crystal	space group	theory	result
La2MnSnO6	#148	r2SCAN+U	size of the Mn NMR quadrupolar coupling CQ 16.0 MHz; highest-frequency Mn NQR line 4.79 MHz; electric field gradient (EFG) Vzz at tin nuclei 1.25 ×10²¹ V/m²; tin electric field gradient (EFG) asymmetry parameter 0.01; electric field gradient (EFG) Vzz at oxygen nuclei 4.59 ×10²¹ V/m²; oxygen electric field gradient (EFG) asymmetry parameter 0.49
C10H9CuN3O6PV	#2	r2SCAN+rVV10	size of the V NMR quadrupolar coupling CQ 5.82 MHz; highest-frequency V NQR line 1.19 MHz; electric field gradient (EFG) Vzz at phosphorus nuclei -5.30 ×10²¹ V/m²; phosphorus electric field gradient (EFG) asymmetry parameter 0.70
Ru2TiSi	P4/mmm	r2SCAN meta-GGA	size of the Ti NMR quadrupolar coupling CQ 12.8 MHz; highest-frequency Ti NQR line 2.75 MHz; electric field gradient (EFG) Vzz at silicon nuclei 2.13 ×10²¹ V/m²; silicon electric field gradient (EFG) asymmetry parameter 0.00
ordered AuIn0.5Ga0.5	#12	r2SCAN meta-GGA	size of the Ga NMR quadrupolar coupling CQ 9.62 MHz; highest-frequency Ga NQR line 4.86 MHz
CuMgCoF6	#15	r2SCAN+U	size of the Mg NMR quadrupolar coupling CQ 7.18 MHz; highest-frequency Mg NQR line 2.09 MHz; electric field gradient (EFG) Vzz at cobalt nuclei 9.58 ×10²¹ V/m²; cobalt electric field gradient (EFG) asymmetry parameter 0.33; size of the Co NMR quadrupolar coupling CQ 97.3 MHz; highest-frequency Co NQR line 20.6 MHz
Li4Be3(PO4)3Cl sodalite	-	r2SCAN meta-GGA	size of the O NMR quadrupolar coupling CQ 5.73 MHz; highest-frequency O NQR line 1.68 MHz; electric field gradient (EFG) Vzz at chlorine nuclei 0.00 ×10²¹ V/m²
La2ZnGe6	#64	r2SCAN meta-GGA	size of the Zn NMR quadrupolar coupling CQ 8.40 MHz; highest-frequency Zn NQR line 2.29 MHz
RbPuGeTe3	#11	r2SCAN+rVV10	size of the Ge NMR quadrupolar coupling CQ 33.0 MHz; highest-frequency Ge NQR line 5.42 MHz
Tl2Cu2TiS4	#132	r2SCAN meta-GGA	size of the S NMR quadrupolar coupling CQ 8.56 MHz; highest-frequency S NQR line 4.53 MHz
CaMoN2	#194	r2SCAN meta-GGA	size of the Mo NMR quadrupolar coupling CQ 2.67 MHz; highest-frequency Mo NQR line 0.801 MHz; electric field gradient (EFG) Vzz at nitrogen nuclei -2.43 ×10²¹ V/m²; nitrogen electric field gradient (EFG) asymmetry parameter 0.00; size of the N NMR quadrupolar coupling CQ 1.20 MHz; highest-frequency N NQR line 0.899 MHz
Zr2VAu	P4/mmm	r2SCAN meta-GGA	size of the V NMR quadrupolar coupling CQ 4.41 MHz; highest-frequency V NQR line 0.944 MHz
SrCuSi	#187	r2SCAN meta-GGA	size of the Cu NMR quadrupolar coupling CQ 18.2 MHz; highest-frequency Cu NQR line 9.08 MHz; electric field gradient (EFG) Vzz at silicon nuclei -0.93 ×10²¹ V/m²; silicon electric field gradient (EFG) asymmetry parameter 0.00
Sr2Pd3Ag	#166	r2SCAN meta-GGA	size of the Pd NMR quadrupolar coupling CQ 185 MHz; highest-frequency Pd NQR line 54.8 MHz; electric field gradient (EFG) Vzz at silver nuclei -13.9 ×10²¹ V/m²; silver electric field gradient (EFG) asymmetry parameter 0.00
LaCuGa	#187	r2SCAN meta-GGA	size of the Ga NMR quadrupolar coupling CQ 41.4 MHz; highest-frequency Ga NQR line 20.7 MHz
ScMg2In	Cmcm	r2SCAN meta-GGA	size of the Mg NMR quadrupolar coupling CQ 3.91 MHz; highest-frequency Mg NQR line 1.15 MHz; electric field gradient (EFG) Vzz at indium nuclei 7.33 ×10²¹ V/m²; indium electric field gradient (EFG) asymmetry parameter 0.56; size of the In NMR quadrupolar coupling CQ 137 MHz; highest-frequency In NQR line 22.2 MHz
LaY2ScS6	#146	r2SCAN+rVV10	size of the Sc NMR quadrupolar coupling CQ 0.723 MHz; highest-frequency Sc NQR line 0.155 MHz
CsRb2InSb2	Ibam	r2SCAN+rVV10	size of the Rb NMR quadrupolar coupling CQ 17.7 MHz; highest-frequency Rb NQR line 9.31 MHz; electric field gradient (EFG) Vzz at indium nuclei 0.61 ×10²¹ V/m²; indium electric field gradient (EFG) asymmetry parameter 0.26; size of the In NMR quadrupolar coupling CQ 11.4 MHz; highest-frequency In NQR line 1.89 MHz
Sr2MgPd3Sb4	#115	r2SCAN meta-GGA	size of the Mg NMR quadrupolar coupling CQ 1.28 MHz; highest-frequency Mg NQR line 0.384 MHz
MgZnAl3	#11	r2SCAN meta-GGA	size of the Zn NMR quadrupolar coupling CQ 5.36 MHz; highest-frequency Zn NQR line 1.46 MHz
Ni(SO4)2	#12	r2SCAN+U+rVV10	size of the S NMR quadrupolar coupling CQ 7.57 MHz; highest-frequency S NQR line 3.80 MHz
Ca2Ga2Sn2O9	Pbcn	r2SCAN meta-GGA	size of the Ga NMR quadrupolar coupling CQ 11.6 MHz; highest-frequency Ga NQR line 6.43 MHz; electric field gradient (EFG) Vzz at tin nuclei 7.99 ×10²¹ V/m²; tin electric field gradient (EFG) asymmetry parameter 0.99
CsCo2PuCl8	R32	r2SCAN+U	size of the Co NMR quadrupolar coupling CQ 8.29 MHz; highest-frequency Co NQR line 1.78 MHz
C8H8N2O4S2	#14	r2SCAN+rVV10	size of the S NMR quadrupolar coupling CQ 33.1 MHz; highest-frequency S NQR line 18.5 MHz
Ba2Sc2As2O	#139	r2SCAN meta-GGA	size of the Sc NMR quadrupolar coupling CQ 23.7 MHz; highest-frequency Sc NQR line 4.86 MHz; electric field gradient (EFG) Vzz at arsenic nuclei 0.68 ×10²¹ V/m²; arsenic electric field gradient (EFG) asymmetry parameter 0.00; size of the As NMR quadrupolar coupling CQ 5.12 MHz; highest-frequency As NQR line 2.56 MHz